Li₄BaAs₂ [R3̄m, No. 166], (101̄1) surface plane, 11.4 Å film by HISS => electron affinity χ 1.63 eV
Cs₂Al₂P₂S [C2/m, No. 12], (010) surface plane, 9.9 Å film by DFT-LDA => electron affinity χ 2.36 eV
MgCu₂SiS₄ [I4̄2m, No. 121], (100) surface plane, 13.4 Å film by HSE => electron affinity χ 4.24 eV
ZrSnS₂Se₂ [Pmn2₁, No. 31], freestanding sheet, 2 layers by MS-B86bl (remark: doubtful) => electron affinity χ 5.93 eV
Cd₂P₃I [C2/c, No. 15], (010) surface plane, 13.9 Å film by GGA-PBEsol => electron affinity χ 4.33 eV
K₂SrCd₂O₄ [C2/m, No. 12], (010) surface plane, 5.6 Å film by HISS => electron affinity χ 1.75 eV
ordered Hg₀.₄Zn₀.₆Te [R3m, No. 160], (112̄0) surface plane, 8.8 Å film by HSEsol => electron affinity χ 3.74 eV
InGa₂As₂Sb [Imm2, No. 44], (100) surface plane, 6.3 Å film by PBEsol+D3(BJ) => electron affinity χ 4.60 eV
Ge₆TeSe₅ [Cm, No. 8], (010) surface plane, 5.9 Å film by rev-vdW-DF2 => electron affinity χ 4.36 eV
BeCu₂I₄ [I4̄2m, No. 121], (101) surface plane, 10.5 Å film by WC => electron affinity χ 2.86 eV
Li₂CN₂ [I4/mmm, No. 139], (100) surface plane, 5.5 Å film by r²SCAN => electron affinity χ 1.14 eV
InGa4As4Sb [Imm2], (100) surface, 8.3 Å film by HSE => electron affinity χ 3.78 eV